DFT results

scalar-relativistic PBE0 run on pair of neutral He and B atoms in vacuum, lowest-energy electronic solution found, vs. two non-interacting atoms (remark: not checked against measurements) finished: interaction energy ΔE_int at 0.05 Å = 2223.3 eV, interaction energy ΔE_int at 0.07 Å = 1445.6 eV, interaction energy ΔE_int at 0.1 Å = 892.2 eV, interaction energy ΔE_int at 0.125 Å = 650.3 eV, interaction energy ΔE_int at 0.15 Å = 497.1 eV, interaction energy ΔE_int at 0.2 Å = 317.6 eV
optB86b-vdW run on bilayer of PtSSe (S-Pt-Se from the bottom) on H-MoTe2 sliding from AbA BaC to AbA CbA stacking, registry given bottom first, anions in caps, strained to a shared lattice constant a (remark: not checked against measurements) finished: lattice parameter a = 3.569 angstrom, shift in the vacuum electrostatic potential step, Δ(V_above − V_below) = -118.9 mV, switchable vertical polarization in 2D (half the absolute difference in areal dipole density between the two states) = 0.526 pC/m
HSE06 on r2SCAN geometries run on Ga-Zn-O in the amorphous phase (Ga:Zn at. ratio 1:2), Ga atom (bonded to 4 O; 2.75 Å from the defect) at an O vacancy holding one H (charge -1; as H on metal; the missing O was bonded to 4 Zn; nearest metals Zn at 1.6 Å, Zn at 1.8 Å, Zn at 1.9 Å, Zn at 2.1 Å and Zn at 2.9 Å) (remark: such values missed their lab check; a learned potential made the glass; it may ionize in a larger cell; metals trap two of the electrons, and in HSE06 such forms are almost never as stable as charge +1) finished: ⁷¹Ga quadrupolar coupling constant C_Q = 11.4 MHz
r2SCAN+rVV10 run on P4mm BaTiO3(001) ferroelectric capacitor with NiO2-terminated LaNiO3(001) top and bottom electrodes in short circuit, 17 cation planes thick, ending in BaO, cubic perovskite LaNiO3 strained to fit the film, abrupt single-domain model, at the interface that the polarization points toward (remark: not checked against measurements) finished: distance along the interface normal from the film's last cations to the 1st electrode layer = 1.93 angstrom, rumpling of the electrode's first atomic plane = 0.15 angstrom, QTAIM charge per unit area on the closer half of the electrode = -1.97 e/nm², ⟨q_Bader⟩ of the film's outermost O atoms = -1.19 e, maximum O–cation rumpling at the film's termination (positive for O outward) = -0.10 angstrom
r2SCAN run on amorphous In-Ga-Zn oxide (In:Ga:Zn = 1:1:2), In atom (neighbours O at 2.10, 2.19, 2.21 and 2.24 Å; nearest metal Zn at 3.06 Å; 2.08 Å from the defect) with the most spin in its sphere at an O vacancy (charge +1; the missing O was bonded to 2 In and 1 Ga; nearest metals In at 2.1 Å, Ga at 2.5 Å, In at 2.6 Å, Zn at 3.1 Å and In at 4.0 Å) (remark: a learned potential made the glass; this form is never the stable one in HSE06) finished: l = 0 component of the spin population in the atom's PAW augmentation sphere = 0.152 electrons, n_p↑ − n_p↓ within the atomic PAW sphere = 0.078 electrons, n_d↑ − n_d↓ in the atom's PAW sphere = 0.001 electrons
transition-state theory with Eckart tunneling on PW6B95-D3(BJ)//ωB97X-D3(BJ) run on gas-phase silylation WH2Cp2 + Si2H6 → WH(SiH3)Cp2 + SiH4 (remark: not checked against measurements; a lower saddle may exist) finished: log10 k at 100 °C (high-pressure limit, k in cm³ molecule⁻¹ s⁻¹) = -37.9, log10 k at 200 °C (high-pressure limit, k in cm³ molecule⁻¹ s⁻¹) = -32.9, log10 k at 300 °C (high-pressure limit, k in cm³ molecule⁻¹ s⁻¹) = -29.6, log10 k at 400 °C (high-pressure limit, k in cm³ molecule⁻¹ s⁻¹) = -27.3
r2SCAN run on F on O's site in amorphous Ga-Zn oxide (Ga:Zn = 5:1), at an O site originally bonded to Ga at 1.81 Å, Ga at 1.87 Å, Ga at 1.96 Å, Fermi level at the conduction band minimum, against ½F2 and ½O2 (remark: a learned potential made the glass; not checked against measurements; one site in one model) finished: ΔE_f (charge +1) = -0.40 eV
optB88-vdW//PBE0-D3(BJ) run on gas-phase reaction cyclo[CH(SiI3)CHCHCHCH] → cyclo[C(SiI2)CHCHCHCH] + HI (remark: not checked against measurements) finished: molar reaction enthalpy at 298 K = 233.8 kJ/mol
RPBE run on interstitial F at the coincidence interface of RuAl(110) with Ta-terminated WC-type TaN(0001), one solute atom per 1.51 nm², matched at 6:10 surface cells, rotated by 24.7°, TaN strained by 1.6% and -0.5% (remark: the same calculation in r2SCAN missed its lab check; an idealized interface, with no sites tried inside the TaN; the conductor would break within itself first) finished: ΔW_sep per solute atom (Rice-Wang), solute on the TaN fracture surface, negative for embrittlement = -3.85 eV
ωB97X-D3(BJ) run on gaseous AlCpCl2⁺, doublet, cation of: dichloro(cyclopentadienyl)aluminium finished: Hirshfeld atomic charge of Al = 0.54 e, Hirshfeld fragment charge of Cp = 0.68 e, Hirshfeld charge q(Cl) per atom = -0.11 e, net Hirshfeld spin population at the Al site = 0.03, Hirshfeld spin on Cp = 0.85, Hirshfeld ρ_s per Cl atom = 0.06
PBE0-D3(BJ)//ωB97X-D3(BJ) run on the gas-phase ion-pair formation e⁻ + GeCl3(OCH2CF3) → GeCl2(OCH2CF3)⁺ (rearranged) + Cl⁻ + e⁻ (remark: not checked against measurements) finished: thermochemical threshold at 0 K = 8.25 eV
r2SCAN+rVV10 on r2SCAN geometries run on bare W(100), one impact of a neutral 15 eV He atom, incident along the normal, on a line that passes 1.45 Å from W at the top and 1.35 Å from W 1.5 Å below the top, slab at 0 K (remark: not checked against measurements; one trajectory, not a mean) finished: lasting energy change (of the relaxed slab holding the He and whatever left it, at rest, over the untouched slab and the free projectile) = 6.12 eV
harmonic transition-state theory on RPBE//rev-vdW-DF2 run on SiBrCl2* → SiCl2* + Br* on the Si/Ti-terminated C54-TiSi2(131) surface (lattice parameters a < b < c) finished: log10 k_f(200 °C) in s⁻¹ = 12.2, log10 k_f(300 °C) in s⁻¹ = 12.3, log10 k_f(400 °C) in s⁻¹ = 12.3, log10 of the reverse rate constant in s⁻¹ at 300 °C, per site at unit coverages = 2.8
transition-state theory on rev-vdW-DF2//r2SCAN+rVV10 run on Ru(0001) (clean surface), reaction HfCl4 → HfCl3* + Cl* at a full inhibitor layer of benzaldehyde (bound by benzaldehyde → C7H5O* + ½ H2; 2.5 per nm²), less one molecule per cell,, surface cell area 1.57 nm², p = 10 Pa (remark: not checked against measurements; an unconfirmed saddle; other bonds change too; the inhibitors move aside, over an unknown barrier; the product can fall back, so it assumes a further step that takes 1 s; with estimated vibrations) finished: log10 of the site-normalised net rate (s⁻¹) at 150 °C, parallel reactions not considered = 2.7, log10 of the site-normalised net rate (s⁻¹) at 250 °C, parallel reactions not considered = 0.9, log10 of the site-normalised net rate (s⁻¹) at 350 °C, parallel reactions not considered = -1.3
HSE06 ΔSCF on r2SCAN geometries run on amorphous oxide with a metal composition of In:Ga:Zn = 10:1:1, Ga atom (with a share of the trapped electrons; neighbours O at 1.84, 1.89 and 1.92 Å; nearest metal In at 2.57 Å; 2.71 Å from the defect) at interstitial H (charge -1; as a hydroxyl; nearest metals In at 2.6 Å, Ga at 2.7 Å, In at 2.7 Å, In at 3.1 Å and Zn at 3.2 Å) (remark: not checked against measurements; a learned potential made the glass; metals trap two of the electrons, and in HSE06 such forms are almost never as stable as charge +1; includes a lasting rearrangement of the glass; without the cell's charged background, about 0.2 eV higher per unit of positive charge) finished: Ga 2p core-level shift (CLS) from the mean Ga binding energy in the pristine film = -0.29 eV
rev-vdW-DF2 run on CH3C* + O* -> CH2C* + OH* on Cu (111) finished: carbon-hydrogen distance in the activated complex (bond being broken) = 1.31 angstrom, length of the forming H-O bond in the transition state = 1.37 angstrom, magnitude of the imaginary frequency at the transition state in the rigid-slab approximation = 1383 cm-1, total net Bader charge of the adsorbed species in the TS geometry = -1.18 e, ZPE correction to the forward barrier = -0.15 eV
HSE06 ΔSCF on r2SCAN+rVV10 geometries run on α-cristobalite SiO2 (101) with silanol number α_OH = 4.9 nm⁻² (single silanols), Al atom (in C3H9AlNO; bonded to O and N, and to 2 O of the surface) of the adsorbed product of the step O-AlMe(OiPr)* + NH3 → O-Al(NH2)(OiPr)* + CH4 (earlier: AlMe2(OiPr) monomer binds at O-H and loses Me as CH4), surface concentration Γ = 0.61 nm⁻² (remark: not checked against measurements; the product may have lower forms) finished: Al 2p3/2 core-electron binding energy shift (ΔCEBE) from Al attached to O and 2 C in gaseous (CH3)2AlOCH(CH3)2 = 0.50 eV
scalar-relativistic r2SCAN run on an isolated pair of neutral Sc and Hf atoms, lowest electronic state found finished: highest occupied molecular orbital energy at a separation of 0.7 Å = -4.91 eV, highest occupied molecular orbital energy at a separation of 0.8 Å = -4.71 eV, highest occupied molecular orbital energy at a separation of 0.9 Å = -4.78 eV, highest occupied molecular orbital energy at a separation of 1 Å = -4.08 eV, highest occupied molecular orbital energy at a separation of 1.1 Å = -3.90 eV, highest occupied molecular orbital energy at a separation of 1.2 Å = -3.05 eV
ωB97M-V//PBE0-D3(BJ) run on gas-phase reaction WOBr2 → WOBr + Br (remark: not checked against measurements; a ground state's spin is unsure) finished: molar reaction enthalpy at 298 K = 380.5 kJ/mol
RPBE//r2SCAN+rVV10 run on β-Si3N4(10-10) slab, initially clean, following replacement of nitrogen by chlorine (2.3 N nm⁻², 3 Cl for each), reaction N(surface) + 3/2 Cl2(g) → 3 Cl(surface) + 1/2 N2(g), A = 1.32 nm² per surface cell (remark: not checked against measurements; a rebuilt layer, which a real surface needn't reach) finished: cumulative average reaction energy up to this coverage, starting from zero = -5.69 eV
CCSD(T)//ωB97X-D3(BJ) run on CuBr⁺ + CuBr⁻ pair formation from an isolated [CuBr]2 molecule under electron impact (remark: not checked against measurements) finished: thermochemical threshold at 0 K = 10.63 eV
CCSD(T)//ωB97X-D3(BJ) run on gas-phase dissociative ionization e⁻ + ZrEtCl2 → ZrEtCl + Cl⁺ + 2 e⁻ (remark: not checked against measurements; a ground state's spin is unsure) finished: thermochemical threshold at 0 K = 18.30 eV
PBEsol run on polar orthorhombic ZrO2 (space group 29) with cation-site La at 6.25% and compensating O vacancies on 1.56% of the O sublattice, (001) film, -3% epitaxial strain, one Zr30La2O63 SQS supercell (remark: not checked against measurements) finished: tr(ε^S)/3 (static, relative) = 25.8, clamped out-of-plane dielectric constant of the film (static) = 29.8, one third of the trace of the optical dielectric tensor = 5.50, clamped static relative permittivity along a (long axis) = 21.7, static dielectric constant along b at fixed strain = 26.0, static dielectric constant along the polar c axis at fixed strain = 29.8
HSE06 + Boltzmann transport with a constant mean free path run on CaZnPb in P63/mmc, r2SCAN structure (remark: not checked against measurements) finished: orbital MR (B ⊥ I, Bλ = 100 T nm, three-axis average) = 3.0 %, orbital MR (B ⊥ I, Bλ = 1000 T nm, three-axis average) = 140 %, orbital contribution to the longitudinal magnetoresistance at Bλ = 100 T nm, averaged over x, y and z = 0.59 %, orbital contribution to the longitudinal magnetoresistance at Bλ = 1000 T nm, averaged over x, y and z = 9.8 %